DFT results

1. MoP [#156], germanium replacing molybdenum, 1 in 18: HSE06 hybrid DFT density of states within about 0.4 eV of the Fermi energy 0.324 states/eV per atom
2. HfSc$_{5}$Zn$_{6}$, thin film exposing the (010) face, about 14 Å thick ({110} on the underlying cubic axes), with Zr for the outermost Sc: DFT (PBEsol) density of states within about 0.2 eV of the Fermi energy 1.003 states/eV per atom
3. CCr$_{2}$La$_{2}$Si$_{2}$(100) surface [#139], 9.9 Å film: DFT (PBEsol) net magnetic moment μ 0.2 μ_B/atom
4. Hf$_{2}$S$_{4}$Se$_{2}$V [#12]: r²SCAN+D3(BJ) average volume per atom 22 Å^3/atom